First-principles data

| Crystal | Symmetry | System | Theory | Result |
|---|---|---|---|---|
| monoclinic Ag1 Ga2 Na1 S2 Te2 | No. 5 | - | r²SCAN | enthalpy of formation -0.7 eV atom⁻¹ |
| tetragonal Au4 Ge1 Mg2 Zr1 | No. 123 | - | r2SCAN+SOC | DOS near EF (about ±0.2 eV) 0.369 states/eV per atom |
| K2AgSbO4 | I-4 | -2% biaxial strain in the (001) plane | DD-r2SCANH | calculated min. direct gap 3.857 eV |
| tetragonal Nb1 Ru1 Ta1 W1 | No. 99 | - | SevenNet-0 (machine-learned potential) | lowest ω_opt(Γ) (< 0 if imaginary) 82.86 cm⁻¹ |
| monoclinic Ba2 In1 Sb2 Tl1 | No. 8 | - | r²SCAN | hole effective mass (harmonic mean over directions) 0.376 m_0; arithmetic mean of the Voigt and Reuss shear moduli 17.94 GPa; Young's modulus (Voigt–Reuss–Hill average) 44.97 GPa; ω_max(Γ) of the simulation cell 131.5 cm⁻¹; E_mix (ref. BaTlSb and BaInSb, both P63mc) 1.560 meV atom⁻¹; Poisson's ratio (Voigt–Reuss–Hill average) 0.254 |
| Ba2Al3GaO8 | P1 | - | DD-RSH-CAM | calculated VBM–CBM gap 7.6 eV |
| orthorhombic Pd1 Pt1 Zn1 Zr1 | No. 44 | at the lattice parameters of ZrPtNiZn | PBEsol+SOC | DOS near EF (about ±0.2 eV) 0.554 states/eV per atom |
| wurtzite MgSe | P63mc | - | PBEsol on HSE06 bands + SOC | mobility of holes parallel to the basal plane at T = 300 K 11.89 cm²/Vs; hole drift mobility μp (∥ c, T = 300 K) 29.38 cm²/Vs; μh along the stress axis at 300 K 11.89 cm²/Vs; average μh normal to the stress axis at 300 K 20.64 cm²/Vs |